DFT results

HSE06 at r²SCAN's lattice run on hafnium dioxide (HfO₂) (space group No. 29), interstitial H atom (Hᵢ), defect charge -1, C1 point symmetry finished: mean distance from H to 2 Hf neighbours (for the defect's H, 96-site cell, one k-point) = 1.967 Å